First-principles data

N12 gives trigonal La-Li-Cu-Ni compound LaLiCu2Ni2 (P-3m1) a cell volume per atom of 15 Å³/atom.
r²SCAN gives tetragonal palladium gold antimonide (Pd5AuSb) (P4/mmm) a compression modulus of 156 GPa.
r²SCAN predicts that SiC2N4 (Pn-3m) (+2.4% biaxial strain in the (111) plane) has a calculated E_g^dir of 4.710 eV.
rev-vdW-DF2 predicts that orthorhombic AgC4P3 (Ima2) has an E_f of 0.9 eV atom⁻¹.
PBEsol predicts that trigonal HgPbSSe (P3m1) has a cell volume per atom of 31 Å³/atom.
r2SCAN+D3(BJ) gives AgCuBi2O2S2 (P-4m2) a calculated E_g^dir of 1.066 eV.
PBEsol gives rhombohedral CrLi3O3H3 (R3) (lattice parameters set to Li3MoO3H3 values) a ⟨d_NN⟩ of 1.775 Å and an avg. NN distance at the Cr site (6 neighbors) of 1.686 Å.
Experiment gives TlCl (Pm-3m) a zone-centre TO phonon of 63.2 cm⁻¹. GAM gives B1 thallium monochloride (remark: without LO-TO splitting) a maximum zone-center phonon frequency (no LO-TO splitting) of 64 cm^-1.
LAK gives Ga4Se3S2 (C2/m) (remark: doubtful: it includes the strain energy of another functional's geometry) an E_f of -0.5 eV atom⁻¹.
HSE06 gives hexagonal strontium copper germanide (SrCuGe) (P6_3/mmc) an E_f of -0.4 eV atom⁻¹.
HSEsol+SOC predicts that CsCl-type LaIn (Pm-3m) has a cell volume per atom of 30 Å³/atom.
PBEsol gives tetragonal La-Ni-Ga compound La2NiGa10 (I4/mmm) (+2% (100) biaxial strain) (remark: doubtful) an elastic strain energy of 4.337 meV atom⁻¹.